Q: What does PBE0-D3(BJ)//ωB97X-D3(BJ) give for the product complex for the gas-phase ligand-exchange reaction Ta(CH3)3I2 + Al(CH3)3 → Ta(CH3)4I + Al(CH3)2I (multiplicity = 1) (remark: not checked against measurements)?
A: The relative enthalpy ΔH at 298 K (isolated reactants taken as zero) is -66.2 kJ/mol.

Task: estimate the RPBE on r²SCAN geometries result for Au replacing Os (AuOs) in OsAl in No. 221 (remark: not checked against measurements).
Answer: solution energy of Au relative to bulk Au and bulk Os -0.18 eV

Task: estimate the HSE06 on r²SCAN geometries result for an O atom (bonded to 2 In and 1 Ga; 3.34 Å from the defect) at an O vacancy (charge +2; the missing O was bonded to 2 In and 1 Zn; nearest metals In at 2.4 Å, Zn at 2.5 Å, In at 2.6 Å, In at 3.3 Å and In at 3.6 Å) in amorphous In-Ga-Zn-O (In:Ga:Zn = 10:1:1) (remark: such values missed their lab check; a learned potential made the glass; the structure isn't a minimum in HSE06; includes a lasting rearrangement of the glass).
Answer: ¹⁷O QCC (C_Q) 5.01 MHz

Task: estimate the r²SCAN + a Boltzmann size-effect model result for Nb3B4 in No. 71 ((010) single crystal, in-plane transport perpendicular to [100], fully diffuse surface scattering (p = 0)) (remark: not checked against measurements; its bulk resistivity comes from a calculation that missed its lab check).
Answer: line resistivity at 295 K (5 nm CD, aspect ratio 1) 35.0 μΩ cm, line resistivity at 295 K (10 nm CD, aspect ratio 1) 23.1 μΩ cm and line resistivity at 295 K (20 nm CD, aspect ratio 1) 17.1 μΩ cm